* cubic perovskite RbPdF₃: PBE magnetic moment per atom 0.0 Bohr magnetons per atom
* KCuHf(CN2)3 (P63): r2SCANh atomic volume 14 Å^3/atom